VASP (PBEsol with hybrid band edges) predicts that gallium-doped germanium grown at 900 °C with a dopant concentration of 10^20.16 cm⁻³ has a log₁₀ of the hole density in cm⁻³ of 20.16, an acceptor ionisation energy of 0.00817 eV and a supersaturation (μ − μ<sub>sat</sub>) of -0.370 eV.

HSE (33% exact exchange) defect energies in mass action gives SnS with Na impurities at 10^19.11 cm⁻³, grown at 390 °C under conditions corresponding to 1 on a scale from anion-poor (0) to anion-rich (1) a log₁₀ of the hole density in cm⁻³ of 19.12 and a supersaturation (μ − μ<sub>sat</sub>) of -0.0825 eV.

Our DFT code (r2SCAN) gives GaSe with Cd impurities at 10^15.3 cm⁻³, grown at 600 °C under conditions corresponding to 1 on a scale from anion-poor (0) to anion-rich (1) a log₁₀ of the hole density in cm⁻³ of 15.28, an acceptor ionisation energy of 0.124 eV, a base-10 logarithm of the equilibrium solubility in cm⁻³ of 16.76 and a supersaturation (μ − μ<sub>sat</sub>) of -0.349 eV.

Our DFT code (r2SCAN) predicts that CuGaO<sub>2</sub>:Zn (N_Zn = 10^19.6 cm⁻³, T<sub>growth</sub> = 600 °C, anion share = 0.6, Cu share = 1) has a log₁₀ of the hole density in cm⁻³ of 18.89, an acceptor ionisation energy of 0.452 eV and a supersaturation (μ − μ<sub>sat</sub>) of -0.295 eV.

Our DFT code (r2SCAN) gives a crystal of GaAs with zinc doping of 10^18 per cm³, thermally annealed at 350 °C following 1000 °C growth at anion share 0 under hydrogen at 10^−3.5 bar a log₁₀ of the hole density in cm⁻³ of 18.17, an acceptor ionisation energy of 0.0222 eV and a supersaturation (μ − μ<sub>sat</sub>) of -0.908 eV.

Our DFT code (r2SCAN) gives gallium-doped silicon grown at 900 °C with a dopant concentration of 10^20.16 cm⁻³ a log₁₀ of the hole density in cm⁻³ of 20.16 and an acceptor ionisation energy of 0.0398 eV.

Our DFT code (r2SCAN) gives Si, doped with 10^19 cm⁻³ Al, grown at 1100 °C a log₁₀ of the hole density in cm⁻³ of 19.00 and a supersaturation (μ − μ<sub>sat</sub>) of -0.248 eV.

Our DFT code (r2SCAN) gives GaAs with Zn impurities at 10^20 cm⁻³, grown at 900 °C under conditions corresponding to 0.7 on a scale from anion-poor (0) to anion-rich (1) a log₁₀ of the hole density in cm⁻³ of 20.00, an acceptor ionisation energy of 0.0222 eV, a base-10 logarithm of the equilibrium solubility in cm⁻³ of 20.75 and a supersaturation (μ − μ<sub>sat</sub>) of -0.463 eV.

VASP (PBEsol) gives GaAs with Be impurities at 10^20.46 cm⁻³, grown at 900 °C under conditions corresponding to 0.72 on a scale from anion-poor (0) to anion-rich (1) a log₁₀ of the hole density in cm⁻³ of 20.46, a base-10 logarithm of the equilibrium solubility in cm⁻³ of 20.89 and a supersaturation (μ − μ<sub>sat</sub>) of -0.302 eV.

VASP (PBEsol) predicts that cubic BN doped with beryllium to a concentration of 10^19.2 cm⁻³ and annealed at 575 °C after growth at 825 °C, anion share 1 and a hydrogen pressure of 10^−3.5 bar (remark: hydrogen from H2 or its compound with the anion, whichever gives it the lower chemical potential) has a log₁₀ of the hole density in cm⁻³ of 18.57, an acceptor ionisation energy of 0.174 eV and a supersaturation (μ − μ<sub>sat</sub>) of 0.640 eV.

HSE (33% exact exchange) defect energies in mass action predicts that ZnTe with P impurities at 10^18.8 cm⁻³, grown at 1000 °C under conditions corresponding to 0.3 on a scale from anion-poor (0) to anion-rich (1) has a log₁₀ of the hole density in cm⁻³ of 18.80 and a base-10 logarithm of the compensating charge per cubic centimeter of 15.98.

Our DFT code (r2SCAN) gives aluminum-doped 4H-SiC with a doping concentration of 10^18 cm⁻³, grown at 2025 °C, an anion share of 1 and a hydrogen pressure of 10^−0.5 bar (remark: hydrogen from H2 or its compound with the anion, whichever gives it the lower chemical potential) a log₁₀ of the hole density in cm⁻³ of 17.45, an acceptor ionisation energy of 0.160 eV and a supersaturation (μ − μ<sub>sat</sub>) of -1.82 eV.

VASP (PBEsol with hybrid band edges) predicts that InSe doped to 10^18.22 cm⁻³ with zinc and grown at 650 °C in 10^0 bar of hydrogen with the anion chemical potential a fraction 1 of the way from the anion-poor to the anion-rich limit has a log₁₀ of the hole density in cm⁻³ of 15.44.

VASP (PBEsol with hybrid band edges) gives GaSb with Zn impurities at 10^19.27 cm⁻³, grown at 400 °C under conditions corresponding to 1 on a scale from anion-poor (0) to anion-rich (1) a log₁₀ of the hole density in cm⁻³ of 19.27, a base-10 logarithm of the compensating charge per cubic centimeter of 14.27, a base-10 logarithm of the equilibrium solubility in cm⁻³ of 20.21 and a supersaturation (μ − μ<sub>sat</sub>) of -0.360 eV.

Our DFT code (r2SCAN) gives MgTe–ZnTe alloy (10% ZnTe) doped with N to 10^15.6 cm⁻³, grown at 600 °C, anion share 0.7 and a hydrogen partial pressure of 10^0 bar, with a post-growth anneal at 600 °C a log₁₀ of the hole density in cm⁻³ of 15.47 and a supersaturation (μ − μ<sub>sat</sub>) of -0.120 eV.

Our DFT code (r2SCAN) gives WSe<sub>2</sub> with Ta impurities at 10^20.7 cm⁻³, grown at 1100 °C under conditions corresponding to 0.45 on a scale from anion-poor (0) to anion-rich (1) a log₁₀ of the hole density in cm⁻³ of 20.70, an acceptor ionisation energy of 0.0911 eV, a base-10 logarithm of the equilibrium solubility in cm⁻³ of 21.02 and a supersaturation (μ − μ<sub>sat</sub>) of -0.223 eV.